DFT results

Task: estimate the SevenNet-l3i5 (machine-learned potential) result for IrGe<sub>4</sub> (space group #152) (+2% axial strain in the [11-20] direction).
Answer: volume 18.1 Å³/atom

Q: What does MS1 give for Pb2FeAsO6 (space group Fm-3m) (remark: not the ground state)?
A: The volume is 11.9 Å³/atom.

Task: estimate the DFT (r2SCAN) result for Ti<sub>4</sub>CrAlN<sub>2</sub> (space group #187) (remark: doubtful).
Answer: volume 13.0 Å³/atom

Q: What does DFT-PBEsol give for LuGa<sub>2</sub>Al<sub>4</sub>P<sub>7</sub> (space group #44)?
A: The volume is 21.4 Å³/atom.

Task: estimate the optB88-vdW result for NiAg<sub>2</sub>Sn<sub>4</sub> (space group #12).
Answer: volume 22.5 Å³/atom

Task: estimate the hybrid DFT (HSE06) result for Zr2CoNi3Ge3 (space group Amm2) (-1% biaxial strain in the (001) plane).
Answer: volume 13.9 Å³/atom

Task: estimate the DFT (LDA) result for Mg<sub>2</sub>Ge (magnesium germanide) (space group #189).
Answer: volume 19.4 Å³/atom

Q: What does SevenNet-l3i5 (machine-learned potential) give for Ba<sub>2</sub>Mg<sub>2</sub>Sb<sub>2</sub>O (space group #139)?
A: The volume is 28.1 Å³/atom.

Task: estimate the DFT (r2SCAN) result for anti-CdI2-type dititanium oxide (space group #164) (-2% axial strain in the [1-100] direction).
Answer: volume 12.0 Å³/atom

Q: What does DFT-PBEsol give for ZrNb2Pt (space group Ama2) (at 6 GPa)?
A: The volume is 17.2 Å³/atom.

Q: What does DFT (r2SCAN) give for ordered PbSn<sub>2</sub>ZnSe<sub>0.5</sub>S<sub>3.5</sub> (space group #1)?
A: The volume is 25.9 Å³/atom.

Q: What does PET-OMat-S (machine-learned potential) give for MnFe (space group Cmmm) (-1.2% biaxial strain in the (010) plane)?
A: The volume is 11.1 Å³/atom.

Q: What does DFT (r2SCAN) give for MnP-type MoAs (space group Pnma) (+0.75% uniaxial strain along [010])?
A: The volume is 16.3 Å³/atom.

Task: estimate the DFT (r2SCAN) result for Zr2Ti4TaMoGe4 (space group I4mm, No. 107).
Answer: volume 16.9 Å³/atom

Q: What does MEAM (force field) give for Fe2Mn (space group Cmcm)?
A: The volume is 12.0 Å³/atom.

Task: estimate the DFT-PBEsol result for Ta<sub>3</sub>NbRu<sub>3</sub>Co (space group #38).
Answer: volume 15.1 Å³/atom